First-principles data

We ran DFT-PBE on cubic ordered SrSe0.75S0.25 (Pm-3m) and found that its hole mass (harmonic mean over directions) is 0.448 m_e, its shear modulus (Hill average) is 28.33 GPa, its Young's modulus (Hill average) is 69.68 GPa, its highest zone-centre vibration of the computed cell is 158.3 cm⁻¹, its energy of mixing from SrS and SrSe in the Fm-3m structure is 10.37 meV/atom and its Poisson's ratio (Hill average) is 0.230. When tetragonal Na2PtH4 (I4/mmm) is calculated with DFT-PBEsol (remark: doubtful), the hole mass (harmonic mean over directions) is 2.168 m_e. We ran DFT-PBE on monoclinic In2ScGaAl2N6 (Cm) and found that its hole mass (harmonic mean over directions) is 0.652 m_e and its energy of mixing from InGaAlN3 and InScAlN3 in the Cm structure is 5.853 meV/atom. When a nanosheet of trigonal ordered SnTe0.25S0.75Se (P3m1) (1 layer thick) is calculated with optB86b-vdW, the hole mass (harmonic mean over directions) is 0.428 m_e.